First-principles data

Calculations on Zn randomly substituted for Si in orthorhombic titanium disilicide (Fddd) (11.9 defects per 100 lattice sites, i.e. 18% of the Si sublattice) with DFT-PBEsol yield a typical spacing from one zinc atom to the closest other zinc atom of 2.77 Å, a typical dNN(Zn→Ti) of 2.62 Å, a typical dNN(Zn→Si) of 2.57 Å, a typical spacing from one titanium atom to the closest other titanium atom of 3.13 Å, a typical dNN(Ti→Si) of 2.53 Å and a typical spacing from one silicon atom to the closest other silicon atom of 2.52 Å.